Simulation summary

* tetragonal Hf3Al2 intermetallic (P4_2/mnm), (100) face, d_slab = 15.0 Å: HISS DOS within ~0.2 eV of E_F 0.691 states/eV per atom
* RuTlOCl4 (C2/m), sheet, 2 layers: LDA DOS within ~0.2 eV of E_F 0.406 states/eV per atom
* monoclinic V5Al2 intermetallic (C2/m): r2SCAN-L DOS within ~0.2 eV of E_F 1.116 states/eV per atom
* tetragonal IrPtNi3Al5 intermetallic (P4mm), (110) face, d_slab = 4.1 Å: r2SCAN DOS within ~0.2 eV of E_F 0.627 states/eV per atom